First-principles data

We ran vdW-DF-cx on Ba2IrZnO6 (Fm-3m) (+1% biaxial strain in the (001) plane) (remark: not the ground state) and found that its magnetic moment is 0.3 μ_B/atom.
We ran PBEsol on TaNi6Cd (P4/mmm) and found that its frequency of the lowest Γ-point optical mode (negative values denote imaginary frequencies) is 112.1 cm^-1, its phonon-limited in-plane resistivity ρab at 300 K is 14.11 uOhm cm, its c-axis resistivity due to electron-phonon scattering at 300 K is 33.26 uOhm cm, its electron-phonon mass enhancement parameter λ is 0.122 and its electronic MFP λe (T = 300 K) is 11.80 nm.
When tetragonal Fr2RbH3 (I4/mmm) (-3% isotropic strain within the (100) plane) is calculated with HSEsol+SOC, the calculated Eg is 2.8 eV.
We ran r2SCAN on hexagonal BaNi2Cu3 (P6/mmm) and found that its ρλ figure of merit for c-axis transport is 15.63 10⁻¹⁶ Ω m².